Calculated properties

NbAl3 in I4/mmm, No. 139, Ta_Nb
functional: r²SCAN
remark: not checked against measurements
heat of solution of tantalum (references: bulk Ta and bulk Nb): 0.43 eV